DFT results

Crystal & System & Method & Remark & Result \\
\hline
O-doped (11-22)[1-100] symmetric tilt GB in hcp Ru & substituting for Ru 1.3 Å from the boundary plane, one solute atom per 0.95 nm² & DFT (r2SCAN) & this method missed its lab check; the solute relaxes over 1 Å off that site & segregation energy relative to an interstitial site in bulk Ru (negative = favorable segregation) 0.47 eV \\
C at the coincidence boundary between Ru (0001) and WC-prototype TaN (0001) terminated by Ta & one solute atom per 1.01 nm², matched at 16:13 surface cells, rotated by 13.9°, TaN strained by 2.2% and 2.2% & DFT (PBEsol) & not checked against measurements; an idealized interface, with no sites tried inside the TaN & minimum segregation energy over all sites, relative to an interstitial site in bulk Ru (negative if bound) -2.26 eV \\
O at the coincidence interface of Ru(0001) with bcc Ta(110) & one solute atom per 0.76 nm², matched at 6:5 surface cells, rotated by 19.5°, Ta strained by 0.2% and -1.8% & RPBE & not checked against measurements; an idealized interface, with no sites tried inside the Ta & minimum segregation energy over all sites, relative to an interstitial site in bulk Ru (negative if bound) -4.44 eV \\
N impurity at the Ru(0001)/Ti(0001) CSL interface & most stable interstitial site, one solute atom per 1.01 nm², matched at 16:13 surface cells, rotated by 13.9°, Ti strained by 2.2% and 2.2% & DFT (r2SCAN) & not checked against measurements; an idealized interface, with no sites tried inside the Ti & segregation energy relative to an interstitial site in bulk Ru (negative = favorable segregation) -3.92 eV \\
interfacial C at coincident Ru(0001)/3C-SiC(111) (Si-terminated) & one solute atom per 0.76 nm², matched at 4:3 surface cells, rotated by 30°, SiC strained by 1.4% and 1.4% & DFT (r2SCAN) & not checked against measurements; an idealized interface, with no sites tried inside the SiC & minimum segregation energy over all sites, relative to an interstitial site in bulk Ru (negative if bound) -0.64 eV \\
H at the Ru(0001)/TiN(111) coincidence interface with Ti-terminated TiN & most stable interstitial site, one solute atom per 1.01 nm², matched at 16:13 surface cells, rotated by 13.9°, TiN strained by 0.3% and 0.3% & DFT (r2SCAN) & not checked against measurements; an idealized interface, with no sites tried inside the TiN & segregation energy relative to an interstitial site in bulk Ru (negative = favorable segregation) -0.52 eV \\
B at the coincidence boundary between Ru (0001) and trigonal α-quartz SiO2 (0001) terminated by O & substituting for Ru 0.8 Å from the interface plane, towards the SiO2, one solute atom per 0.82 nm², matched at 13:4 surface cells, rotated by 13.9°, SiO2 strained by -0.9% and -0.9% & DFT (r2SCAN) & not checked against measurements; an idealized interface, with no sites tried inside the SiO2; the solute relaxes over 1 Å off that site & segregation energy relative to an interstitial site in bulk Ru (negative = favorable segregation) -1.81 eV \\